Simulation summary

| Compound | Case | Functional | Remark | Defect-induced shift of the same atom's O K-edge onset [eV] | Change in oxygen K-edge X-ray absorption centroid energy from that of the same atom without the defect [eV] |
|---|---|---|---|---|---|
| InGaZnO4 in the amorphous phase | O atom (neighbours Zn at 1.97 Å (which has 4 O), Zn at 1.98 Å (4 O), In at 2.09 Å (5 O), Zn at 2.27 Å (4 O); 2.37 Å from the defect) at an O vacancy (charge 0; the missing O was bonded to 1 In and 3 Zn; nearest metals Zn at 1.7 Å, Zn at 1.9 Å, In at 2.0 Å, Zn at 2.5 Å and Ga at 3.5 Å) | LAK with a full core hole on r²SCAN geometries | such values missed their lab check; a learned potential made the glass; it may ionize in a larger cell | -0.01 | -0.54 |